With an estimate of Ce³⁺'s light (r2SCAN+U ΔSCF and a learned potential's force constants), we obtain for SrAl2Se4 (Cccm) an estimated Stokes shift of the Ce³⁺ emission of 0.04 eV and an estimated PL linewidth of each Ce(III) doublet component at room temperature of 79 meV.
Calculations on Lu2 O5 Zr1 (No. 63) with r2SCAN meta-GGA yield a formation energy of -3.79 eV atom⁻¹.
With DFT (PBEsol), we obtain for the (100) facet of orthorhombic CaNbO3 a work function φ of 2.92 eV.
Calculations on B4 Sm1 Ta1 (No. 191) with r2SCAN+rVV10 yield a K0 of 229 GPa.
With r2SCAN meta-GGA, we obtain for B2 Mg1 O6 Sn1 (No. 148) a (∂Eg/∂T)_V at T ≈ 300 K (fixed cell, r²SCAN phonons) of -0.873 meV/K.
Calculations on AgCuS (Cmcm) with r2SCAN meta-GGA yield a K0 of 51 GPa.
With r2SCAN meta-GGA, we obtain for the (001) facet of Ni5 Si1 (No. 123) a specific surface energy of 2.38 J/m^2.
Calculations on Cd2 Mg1 O3 (No. 36) with derived from a search for surface states (r2SCAN) (remark: may differ on a face or cut of like energy) yield a semi-local surface gap normalised to the bulk value, Eg,surf/Eg,bulk of 90 %.